First-principles data

## gaseous La(OH), name: hydroxolanthanum
PBE0-D3(BJ)//ωB97X-D3(BJ) results
remark: not checked against measurements
adiabatic ionization potential: 5.32 eV
vertical first electron affinity: 0.49 eV
adiabatic electron affinity EA_ad: 0.49 eV
vertical photodetachment energy of the anion: 0.59 eV